[PBEsol] Rb2SeCl3I3 (No. 160), at 2 GPa: calculated lowest direct bandgap = 1.188 eV
[PBEsol] GeSn2N4 (P21/m), +5.4% shear strain between [100] and [010]: lowest zone-centre optic mode frequency (negative when imaginary) = 61.46 1/cm